Relaxed structures from a DFT study of these cases:
- a (111) superlattice of perovskite BaTiO3 and BaZrO3; 3 and 1 cation planes in turn, stress-free
- perovskite BaZrO3; stress-free

They can include metastable forms, forms that only their symmetry keeps from distorting, and reference structures, such as a clean host or a free molecule. Many lattices were held, and may come from another functional. Learned potentials proposed many of the starting structures, and made any amorphous part.

A crystal, started in the perovskite structure (8 Ba, 24 O, 6 Ti and 2 Zr atoms), relaxed in PBEsol with the lattice free:
40
Lattice="4.0243 -4.0423 0.004 4.0286 4.0386 8.0565 -4.0167 -4.0428 8.0528" pbc="T T T"
Ba 0.029 -0.008 0.041
O 1.994 -2.017 0.06
O 2.002 -3.984 2.011
O 0.053 -2.017 2.003
O 3.991 -2.013 2.004
Ti 2.054 -2.091 2.07
O 1.996 -2.013 3.997
Ba 4.003 -0.081 4.02
O 1.998 -6.059 4.089
Ba 0.033 -4.051 4.069
Ba 0.029 -0.034 4.066
O 0.056 -6.059 6.031
O -2.019 -3.984 6.035
O 1.995 -3.992 6.029
O -0.03 -2.013 6.029
O 3.96 -2.025 6.016
O 5.998 -0.085 6.013
O 1.974 0.031 6.009
O 3.927 2.007 6.01
Ti -1.966 -2.091 6.095
Ti 2.046 -2.119 6.089
Ti 2.015 1.93 6.059
O 2 -6.056 8.026
O 1.982 -2.026 7.994
O 5.999 -2.036 7.969
Ba -0.018 -0.082 8.045
Ba 3.996 -0.071 8.037
Ba 0.032 -4.077 8.094
O 1.978 -4.012 10.037
O -0.06 -2.025 10.04
O 3.93 -2.036 10.038
O 1.978 -0.085 10.037
O -2.026 -3.992 10.053
Ti -1.975 -2.119 10.114
Ti 2.019 -2.113 10.087
Zr 2.027 1.959 10.091
O 1.985 -6.068 12.022
O 1.978 -2.037 11.993
Ba -0.024 -0.071 12.061
Zr 2.031 -2.083 14.119

A crystal, started in the perovskite structure (8 Ba, 24 O, 6 Ti and 2 Zr atoms), relaxed in r2SCAN+rVV10 with the lattice free:
40
Lattice="4.0384 -4.0577 0.0043 4.0416 4.0522 8.0819 -4.0302 -4.0582 8.0793" pbc="T T T"
Ba 0.028 -0.008 0.038
O 2.001 -2.027 0.06
O 2.009 -3.998 2.019
O 0.052 -2.027 2.01
O 3.999 -2.023 2.012
Ti 2.063 -2.104 2.077
O 2.003 -2.024 4.006
Ba 4.016 -0.08 4.032
O 2.005 -6.085 4.102
Ba 0.032 -4.066 4.08
Ba 0.028 -0.033 4.077
O 2.002 -4.002 6.05
O -0.035 -2.024 6.049
O 3.97 -2.034 6.037
O 6.02 -0.085 6.034
O 1.981 0.038 6.03
O 3.938 2.012 6.031
O 0.056 -6.085 6.052
O -2.025 -3.998 6.056
Ti -1.972 -2.104 6.114
Ti 2.056 -2.132 6.111
Ti 2.025 1.936 6.08
O 2.007 -6.082 8.048
O 1.99 -2.035 8.017
O 6.021 -2.046 7.992
Ba 0.032 -4.091 8.119
Ba -0.018 -0.08 8.069
Ba 4.01 -0.069 8.062
O -2.032 -4.002 10.087
O 1.985 -4.02 10.071
Ti -1.978 -2.132 10.148
Ti 2.029 -2.122 10.122
O -0.065 -2.035 10.075
O 3.942 -2.046 10.073
O 1.985 -0.085 10.071
Zr 2.035 1.964 10.124
O 1.987 -2.046 12.03
O 1.994 -6.093 12.058
Ba -0.025 -0.07 12.1
Zr 2.039 -2.094 14.166

A crystal, started in the perovskite structure (Ba4Ti3ZrO12), relaxed in LDA with the lattice free:
{"group": "Cm", "cell": {"a": 9.781, "b": 5.64, "c": 9.789, "beta": 109.53}, "sites": [["Ba", "2a", 0.2438, 0, 0.7415], ["Ba", "2a", 0.2461, 0.5, 0.2515], ["Ba", "2a", 0.4932, 0, 0.493], ["Ba", "2a", 0.4976, 0.5, 0.0026], ["O", "2a", 0.0005, 0, 0.4943], ["O", "2a", 0.2509, 0, 0.2486], ["O", "2a", 0.2515, 0.5, 0.7414], ["O", "2a", 0.4954, 0, 0.0043], ["O", "4b", 0.0011, 0.2473, 0.2502], ["O", "4b", 0.2487, 0.2505, 0.4959], ["O", "4b", 0.2538, 0.2423, 0.0038], ["O", "4b", 0.4938, 0.2588, 0.7409], ["Ti", "2a", 0.1161, 0, 0.3718], ["Ti", "2a", 0.3658, 0.5, 0.6175], ["Ti", "2a", 0.3693, 0, 0.1262], ["Zr", "2a", 0.1192, 0.5, 0.8719]]}
